Simulation summary

## CsRbAgInCl6 (F-43m)
revPBE results
remark: doubtful: the cell and its end members may not have kept one structure
ΔE$_{mix}$ vs. Fm$\bar{3}$m Cs$_{2}$AgInCl$_{6}$ and Fm$\bar{3}$m Rb$_{2}$AgInCl$_{6}$: 0.500 meV per atom